{"compound": "K_i in amorphous TiB2", "system": "relaxed from the largest voids, site-averaged", "method": "r²SCAN", "remark": "a learned potential made the glass", "q_Bader(K) at the lowest-barrier saddle point [e]": 0.47, "volume of the Bader basin of K at the easiest hop's saddle [Å3]": 13.2, "local magnetic moment of K at the transition state of the lowest-barrier jump [μ_B]": 0, "K nearest-neighbor distance in the transition state of the easiest hop [Å]": 2.34}
{"compound": "RuTi", "space_group": "Pm-3m", "system": "potassium diffusion by exchange with a vacancy, substitutional on the Ti site, paired with V_Ti", "method": "r²SCAN", "net atomic charge of K from Bader analysis, lowest-energy state [e]": 0.49, "μ(K) in the lowest-energy state [μ_B]": 0, "relaxation volume in the lowest-energy state [Å3]": 4.2, "shortest K-Ru distance in the lowest-energy state [Å]": 2.68, "shortest K-Ti distance in the lowest-energy state [Å]": 3.11}
{"compound": "TaC", "space_group": "Fm-3m", "system": "potassium diffusion by exchange with a vacancy, substitutional on the Ta site, paired with V_Ta", "method": "r²SCAN", "net atomic charge of K from Bader analysis, lowest-energy state [e]": 0.56, "μ(K) in the lowest-energy state [μ_B]": 0, "relaxation volume in the lowest-energy state [Å3]": 5.6, "shortest K-C distance in the lowest-energy state [Å]": 2.38}